amorphous In-Ga-Zn-O (In:Ga:Zn = 3:1:1), In atom (bonded to 6 O; 2.99 Å from the defect) at interstitial H (charge +1; as a hydroxyl; nearest metals In at 2.6 Å, Ga at 2.7 Å, In at 2.7 Å, In at 2.9 Å and In at 3.0 Å) by LAK on r²SCAN geometries (remark: such values missed their lab check, which had only other elements; a learned potential made the glass) -> C_Q(¹¹⁵In) 126 MHz
normal Si-O bond close to the Si(001)/HfO2 interface, 0.4 Å into the Si from interface 1, the upper (001) face of Si against HfO2, total charge 0, reaction: Si-O + H2 → Si-H + H-O by RPBE (remark: one path at one site in one model; not checked against measurements) -> E_a,fwd 2.07 eV, reverse barrier 0.09 eV, energy of the final state relative to the initial state 1.98 eV